Computed values

- Cs2Se in Fdd2: r2SCAN+rVV10 ΔE(VB1–VB2) 0.00 eV
- monoclinic LiHgPd2F8 in C2/m, no. 12: r2SCAN DOS effective mass md* of the conduction band 8.2 m0, effective conduction band density of states (300 K) 5.9e+20 cm^-3, energy distance to the next-lowest conduction band with the same spin orientation 0.54 eV, hole mass 9.6 m0, density of states effective mass of holes 14 m0, effective density of states in the valence band at 300 K 1.3e+21 cm^-3
- rhombohedral Zr6AlN in R-3, no. 148: r2SCAN product of resistivity and electron mean free path along the least favourable axis 21.6 ×10⁻¹⁶ Ω m²
- rhombohedral LiAg2RhBr6 in R3, no. 146: r2SCAN with spin–orbit coupling r2SCAN band gap with spin-orbit coupling 1.31 eV
- tetragonal Hf2V2Rh in I4/mmm, no. 139: r2SCAN shear modulus μ 60.3 GPa, Young's modulus 158 GPa, Poisson's ratio ν 0.31, calculated density 11.1 g cm⁻³, bulk modulus (K) 138 GPa, universal elastic anisotropy index 0.07
- rhombohedral Na4Mn3ZrSe8 in R-3m, no. 166: HSE06 computed band gap 0.00 eV
- orthorhombic BaPtGa4 in Pmma, no. 51: r2SCAN g(EF) 0.27 per eV per atom
- rhombohedral AuBi2As in R-3m, no. 166: r2SCAN+rVV10 ωp 8.91 eV, root-mean-square Fermi velocity 13.3 ×10⁵ m/s, product of resistivity and mean free path 8.78 ×10⁻¹⁶ Ω m², minimum unscreened plasma frequency 8.80 eV, maximum plasma energy ħω_p 9.15 eV, product of resistivity and electron mean free path along the most favourable axis 8.40 ×10⁻¹⁶ Ω m²
- orthorhombic Ca2YMg2 in Cmmm, no. 65: r2SCAN Re εr at 633 nm wavelength -7.5, optical dielectric constant (imaginary part, 633 nm) 9.2
- monoclinic Ca5Ag in C2/m, no. 12: r2SCAN volume 37.1 Å3/atom
- orthorhombic YFe2AsN in Cmcm, no. 63: r2SCAN mean atoms-in-molecules (AIM) charge on Y 1.87 e, mean atoms-in-molecules (AIM) charge on Fe 0.48 e, mean atoms-in-molecules (AIM) charge on As -1.11 e, mean atoms-in-molecules (AIM) charge on N -1.73 e
- monoclinic C3H6S4 in P2_1/c, no. 14: r2SCAN+rVV10 shear modulus μ 7.9 GPa, Young's modulus 20.0 GPa, Poisson's ratio ν 0.27, calculated density 1.81 g cm⁻³, bulk modulus (K) 14.3 GPa, universal elastic anisotropy index 0.78
- monoclinic La2WMoC3 in Cm, no. 8: r2SCAN ΔEf -0.25 eV per atom
- delta-ZrH2: r2SCAN mean atoms-in-molecules (AIM) charge on Zr 1.62 e, mean atoms-in-molecules (AIM) charge on H -0.81 e
- tetragonal EuYIn2 in P4/mmm, no. 123: r2SCAN mean Eu Bader volume 22.8 Å^3, mean Y Bader volume 18.7 Å^3, mean In Bader volume 35.9 Å^3
- monoclinic LiSb3O8 in P2_1/c, no. 14: r2SCAN mean atoms-in-molecules (AIM) charge on Li 0.91 e, mean atoms-in-molecules (AIM) charge on Sb 3.11 e, mean atoms-in-molecules (AIM) charge on O -1.28 e
- orthorhombic BaMg2Ir in Cmcm, no. 63: r2SCAN mean atoms-in-molecules (AIM) charge on Ba 1.07 e, mean atoms-in-molecules (AIM) charge on Mg 1.18 e, mean atoms-in-molecules (AIM) charge on Ir -3.44 e
- tetragonal Rh4IrPt4 in I4/mmm, no. 139: r2SCAN product of resistivity and electron mean free path along the least favourable axis 4.31 ×10⁻¹⁶ Ω m²
- monoclinic Nb2PdPt6 in C2/m, no. 12: r2SCAN small-sphere absorption in water over the 400–700 nm range 8.6 μm²/μm³, small-sphere absorption in water over the 700–1350 nm range 3.0 μm²/μm³
- tetragonal La2AgGa4Al3 in P-4m2, no. 115: r2SCAN La 5d contribution to N(EF) in states per eV per La atom 0.36, La 4f contribution to N(EF) in states per eV per La atom 0.098, Ag 4d contribution to N(EF) in states per eV per Ag atom 0.044, Ga 4s contribution to N(EF) in states per eV per Ga atom 0.040, Ga 4p contribution to N(EF) in states per eV per Ga atom 0.19, Al 3p contribution to N(EF) in states per eV per Al atom 0.10
- monoclinic SrBiO2(NO3) in Cm, no. 8: r2SCAN electron effective mass along [010] 2.3 m0, electron effective mass at 8° from the normal to the ab plane 3.2 m0, effective mass of electrons at an angle of 8° to the crystallographic a axis 14 m0
- rhombohedral PbBi6PtI12 in R-3, no. 148: r2SCAN+rVV10 B0 14 GPa
- tetragonal Ba2CaPd4Sn3 in P-4m2, no. 115: r2SCAN small-sphere absorption in water over the 400–700 nm range 26 μm²/μm³, small-sphere absorption in water over the 700–1350 nm range 7.8 μm²/μm³
- hexagonal Sr3AuIn3Ge2 in P-62m, no. 189: r2SCAN ωp 2.77 eV, root-mean-square Fermi velocity 6.02 ×10⁵ m/s, product of resistivity and mean free path 40.2 ×10⁻¹⁶ Ω m², minimum unscreened plasma frequency 2.53 eV, maximum plasma energy ħω_p 3.19 eV, product of resistivity and electron mean free path along the most favourable axis 30.0 ×10⁻¹⁶ Ω m²